{"compound": "Cu", "space_group": "#225", "system": "Ta_Cu-N_i pair, cell with 108 lattice sites, defect–defect distance 4.11 Å, 1 bridging host atom, N 6-fold coordinated to Cu", "method": "r2SCAN", "V_rel(pair) − ΣV_rel(isolated defects) [Å^3]": 0.1, "maximum host-atom displacement [angstrom]": 0.18, "net Bader charge of tantalum [e]": 1.17, "minimum Ta-Cu distance [angstrom]": 2.55, "off-centre shift of tantalum relative to its lattice site [angstrom]": 0.04, "net Bader charge of nitrogen [e]": -1.21}